Simulation summary

Fe14AlSi [P4/mmm] by r2SCAN => crystal density 7.41 g/cm^3, E_compound − E_competing phases 11 meV atom⁻¹, cohesion energy 4.70 eV atom⁻¹, DOS at EF 0.53 per eV per atom